formula & space group & case & method & remark & result \\
\hline
Nb$_4$N$_5$ & I4/m, No. 87 & - & AM05 & doubtful: it includes the strain energy of another functional's geometry & E$_{form}$ -1.4 eV per atom \\
CaAg$_2$Sn & Pmmn, No. 59 & - & HISS & - & calculated bandgap energy 0.0 eV \\
ScZrN$_2$ & R-3m, No. 166 & arsenic dopant on a nitrogen site, 1 out of 14 & DFT-r2SCAN & - & energy of substitution 4.5 eV \\
copper metasilicate & Pmma, No. 51 & titanium dopant on a silicon site, 12.5% Ti substitution & r²SCAN+D3(BJ) & not the ground state & total spin moment per cell 8 μ_B; maximum spin magnetic moment on a single atom 0.721 μ_B \\